Computed values

At the r²SCAN level, antipolar orthorhombic Pbca Hf$_{0.5}$Zr$_{0.5}$O$_2$ with a manganese cation fraction of 9.38% and a compensating oxygen-vacancy concentration of 4.69% of O sites (stress-free, one quasi-random Zr15Hf14Mn3O61 cell) (remark: not checked against measurements) shows a computed VBM–CBM gap (counting any defect levels) of 2.04 eV.
At the r²SCAN level, an O atom (bonded to 2 Ga and 1 Zn; 2.74 Å from the defect) at interstitial H (charge -1; as H on metal; nearest metals Zn at 1.6 Å, In at 1.9 Å, In at 3.0 Å, Zn at 3.3 Å and Zn at 3.3 Å) in a-In–Ga–Zn–O with cation ratio In:Ga:Zn = 2:2:1 (remark: not checked against measurements; a learned potential made the glass; usually not the lowest form at this charge; includes a lasting rearrangement of the glass; without the cell's charged background, about 0.2 eV higher per unit of positive charge; with the core hole its sign may differ) shows a ΔE$_B$(O 1s, initial state) with respect to the pristine-film O average of -0.15 eV and an initial-state contribution to the O 1s binding energy shift, referenced to the same atom with no defect present of -0.02 eV.
At the scalar-relativistic CCSD(T) level, a two-atom system of uncharged Ar and I in free space (lowest electronic state found, head-on collision, by centre-of-mass energy) (remark: not checked against measurements) shows a minimum approach distance at an energy of 1 eV of 2.520 Å, a minimum approach distance at an energy of 3 eV of 2.201 Å, a minimum approach distance at an energy of 10 eV of 1.832 Å, a minimum approach distance at an energy of 30 eV of 1.494 Å, a minimum approach distance at an energy of 100 eV of 1.164 Å and a minimum approach distance at an energy of 300 eV of 0.864 Å.
At the LDA level, polar orthorhombic (Pca21) ZrO2 with Y on 6.25% of the cation sites, Ti on 3.12% of the cation sites and compensating vacancies on 1.56% of the O sites (stress-free, one quasi-random Zr29Y2TiO63 cell, uniform polarization reversal through the tetragonal structure) (remark: not checked against measurements) shows a ferroelectric switching energy barrier of 16.7 meV per formula unit, a total energy change on polarization reversal with the dopant configuration frozen of -0.2 meV per formula unit and a spontaneous polarization P$_s$ (half the switched charge along c) of 50.3 μC/cm².
At the ωB97M-V without VV10//ωB97X-D3(BJ) level, gaseous GeMe2(iPr) (name: isopropyldimethylgermanium) shows a permanent electric dipole moment of 0.52 D.
According to r²SCAN, auricupride (Cu$_3$Au) (remark: not checked against measurements) has a ballistic conductance per unit area across the (001) plane of 0.783 ×10¹⁵ S/m², a ballistic conductance per unit area across the (110) plane of 0.834 ×10¹⁵ S/m², a ballistic conductance per unit area across the (111) plane of 0.831 ×10¹⁵ S/m² and an orientation-averaged ballistic conductance per unit area of 0.814 ×10¹⁵ S/m².
According to a collision-limit estimate on ωB97M(2)//PBE0-D3(BJ) with Lindemann falloff, the gas-phase reaction SiI3N(CH3)2 → SiI3NCH3 + CH3 (remark: not checked against measurements; a structure keeps a stray imaginary mode) has a log10 of the upper limit to the rate constant in s⁻¹ at 300 °C in 100 Pa of N$_2$ of -14.1.
According to scalar-relativistic CCSD(T), an isolated pair of neutral P and Co atoms (lowest electronic state found, relative to the separate atoms) (remark: not checked against measurements) has a two-body interaction energy at 1.1 Å separation of 32.90 eV, a two-body interaction energy at 1.2 Å separation of 19.96 eV, a two-body interaction energy at 1.3 Å separation of 11.56 eV, a two-body interaction energy at 1.4 Å separation of 6.181 eV, a two-body interaction energy at 1.5 Å separation of 2.758 eV and a two-body interaction energy at 1.6 Å separation of 0.672 eV.
According to CCSD(T)//ωB97X-D3(BJ), the gas-phase dissociative electron attachment e⁻ + CH2tBu → tBu + CH2⁻ (parent molecule: neopentyl radical) (remark: not checked against measurements) has a thermodynamic threshold energy at 0 K of 3.42 eV.
At the DD-r2SCAN level, Be$_{\mathrm{Al}}$ in wurtzite aluminium nitride [P6$_3$mc] (in its lowest form at each charge) (remark: not checked against measurements) shows an acceptor level (-/0) above E$_v$ of 1.54 eV, a pressure coefficient of the (0/-1) transition level relative to the valence band maximum of -13 meV/GPa and a pressure coefficient of the depth of the (0/-1) charge transition level below the conduction band edge of 57 meV/GPa.
According to ωB97M-V//ωB97X-D3(BJ), the gas-phase dissociation MoMeF4⁺ → MoMeF3⁺ + F (remark: not checked against measurements; a ground state's spin is unsure) has an E$_{diss}$ at 0 K of 3.47 eV.
According to ωB97M-V//ωB97X-D3(BJ), gaseous BeMe (name: methylberyllium) has a beryllium 2s content of the orbital containing the added electron in the relaxed negative ion of 64 %, a carbon 2s content of the orbital containing the added electron in the relaxed negative ion of 6 %, a carbon 2p content of the orbital containing the added electron in the relaxed negative ion of 6 %, an excess-electron orbital weight outside the occupied free-atom shells (relaxed anion) of 24 % and a root-mean-square radius of the excess electron's orbital at the optimized anion geometry of 2.4 Å.